Calculated properties

formula  symmetry  theory  result
MoRe3Al2B4  Amm2  time-dependent LDA  main EELS peak energy (TDDFT) 25.4 eV
cesium zinc scandium sulfide CsZnScS3  Cmcm, No. 63  r2SCAN+rVV10  crystallographic density D_x 3.82 g cm⁻³; energy above the convex hull of competing phases -18 meV/atom; cohesive energy of the solid 4.35 eV per atom
F2 Hg1 O2 Pb2  C2/m, No. 12  r2SCAN, of the electrons alone, at long wavelengths  optical birefringence 0.171; optical index n 2.050
As2 C2 Ti1 V3  P3m1, No. 156  r²SCAN  volume per atom 12 A^3/atom